{"compound": "NaSrP (sodium strontium phosphide)", "space_group": "P4/nmm", "system": "(110) surface plane", "method": "r2SCAN+rVV10", "surface formation energy [J/m2]": 0.7}
{"compound": "Ti3BO", "space_group": "Pnma", "system": "(120) surface plane", "method": "r2SCAN", "surface formation energy [J/m2]": 2.6}
{"compound": "Zn2Co3IrS8 (zinc cobalt iridium sulfide)", "space_group": "P-43m", "system": "(210) surface plane, nonmagnetic calculation", "method": "r2SCAN", "remark": "may be polar", "surface formation energy [J/m2]": 1.2}
{"compound": "RuCuZn2", "space_group": "I4/mmm", "system": "(001) surface", "method": "r2SCAN", "surface formation energy [J/m2]": 2.0}
{"compound": "Na6Cd2O2(O2)3", "space_group": "R3m", "system": "(10-14) surface plane", "method": "r2SCAN+rVV10", "remark": "may be polar", "surface formation energy [J/m2]": 0.9}
{"compound": "TeO3", "space_group": "R-3c", "system": "(0001) surface", "method": "r2SCAN", "remark": "may be polar", "surface formation energy [J/m2]": 3.0}
{"compound": "Ti4GeN3", "space_group": "P63/mmc", "system": "(10-10) surface", "method": "r2SCAN", "surface formation energy [J/m2]": 1.8}
{"compound": "thorium monocarbide", "space_group": "C2/m", "system": "(131) surface plane", "method": "r2SCAN", "surface formation energy [J/m2]": 1.0}
{"compound": "TlAg2AsS4", "space_group": "I-42m", "system": "(101) surface plane", "method": "r2SCAN", "surface formation energy [J/m2]": 0.2}
{"compound": "B14Se5", "space_group": "Cm", "system": "(110) surface plane", "method": "r2SCAN+rVV10", "remark": "may be polar", "surface formation energy [J/m2]": 1.5}
{"compound": "GaTi2TaO8 (gallium titanium tantalum oxide)", "space_group": "Pc", "system": "(011) surface plane", "method": "r2SCAN", "surface formation energy [J/m2]": 1.3}
{"compound": "BaLa3Y2ScHfO12", "space_group": "P1", "system": "(010) surface plane", "method": "r2SCAN", "surface formation energy [J/m2]": 1.2}
{"compound": "Pa3N4 (protactinium nitride)", "space_group": "I-43d", "system": "(321) surface plane", "method": "r2SCAN", "surface formation energy [J/m2]": 1.3}
{"compound": "La2MgGeO6", "space_group": "Cc", "system": "(010) surface plane", "method": "r2SCAN", "surface formation energy [J/m2]": 1.2}
{"compound": "CsVSe2 (cesium vanadium selenide)", "space_group": "I-42d", "system": "(211) surface plane", "method": "r2SCAN+rVV10", "surface formation energy [J/m2]": 0.4}
{"compound": "Co-Al compound Co6Al19", "space_group": "C2/m", "system": "(001) surface plane, nonmagnetic calculation", "method": "r2SCAN", "surface formation energy [J/m2]": 1.5}
{"compound": "Co3NiAlSi3", "space_group": "P1", "system": "(10-1) surface, no spin", "method": "r2SCAN", "surface formation energy [J/m2]": 2.3}
{"compound": "Nb-Mo-Sn compound Nb12MoSn3", "space_group": "Pmmm", "system": "(011) surface plane", "method": "r2SCAN", "surface formation energy [J/m2]": 2.3}
{"compound": "zinc thiogallate", "space_group": "P-42m", "system": "(110) surface plane", "method": "PBEsol", "surface formation energy [J/m2]": 0.7}
{"compound": "Sc3VO6", "space_group": "R-3", "system": "(0001) surface", "method": "r2SCAN", "surface formation energy [J/m2]": 1.4}
{"compound": "Zr2TiO6 (zirconium titanium oxide)", "space_group": "P-62m", "system": "(10-10) surface plane", "method": "r2SCAN", "surface formation energy [J/m2]": 0.6}
{"compound": "Hf-Mn-Co compound Hf2MnCo", "space_group": "P4/mmm", "system": "(103) surface plane", "method": "r2SCAN", "surface formation energy [J/m2]": 2.2}
{"compound": "NiTe2", "space_group": "Fd-3m", "system": "(110) surface, no spin", "method": "r2SCAN+rVV10", "surface formation energy [J/m2]": 0.6}
{"compound": "K4Si2(OH)F11", "space_group": "P212121", "system": "(111) surface plane", "method": "r2SCAN", "surface formation energy [J/m2]": 0.2}